First-principles data

Within HSE03, WAlCrN<sub>3</sub> (No. 155) (remark: doubtful: the k-points may have missed a band edge, or a crossing of bands) is found to have a calculated band gap of 0.94 eV.

Within PBEsol+U, Na<sub>3</sub>CuI<sub>4</sub> (No. 166) (at 1.5 gigapascals) is found to have a calculated band gap of 2.82 eV.